Calculated properties

When an O atom (neighbours Zn at 1.92 Å (which has 3 O), Zn at 2.02 Å (4 O), Zn at 2.11 Å (4 O), In at 2.12 Å (5 O); 3.0 Å from the defect) at an O vacancy holding one H (charge +1; as H on metal; the missing O was bonded to 1 Ga and 2 Zn; nearest metals Ga at 1.8 Å, Zn at 2.1 Å, Zn at 2.8 Å, In at 3.1 Å and Ga at 3.7 Å) in amorphous InGaZnO₄ with a low mass density of 4.75 g cm⁻³ is calculated with LAK ΔSCF on r2SCAN geometries (remark: not checked against measurements; a learned potential made the glass; without the cell's charged background, about 0.2 eV higher per unit of positive charge), the core-level O 1s binding-energy shift (relative to its element's mean in the defect-free film) is 0.25 eV.